DFT results

Within r2SCAN+rVV10 with independent particles and HSE06's gap, where absorption reaches 1 per μm, Li2Ge3ON4 [P21] (remark: by direct transitions alone, 0.07 eV above the indirect gap) is found to have a threshold energy hν for an absorption coefficient of 1 per micron of 4.51 eV. tetragonal Au4In2Sr [I4/mmm, tetragonal] was studied in PBEsol, where its average linear CTE at 300 K from full quasi-harmonic PBEsol calculations equals 35.4 ppm/K, its PBEsol thermal expansion mode cancellation ratio −α_neg/α_pos at 300 K equals 0.0 % and its mismatch between the PBEsol mean linear thermal expansion coefficient at 300 K and 21 × 10⁻⁶ K⁻¹ equals 3.6 ppm/K.